Compound & Space group & Case & Functional & ΔH_f [eV per atom] \\
\hline
In3GaSe3S & Pmc21 & sheet, 1 layer & r2SCAN+D3(BJ) & -0.62 \\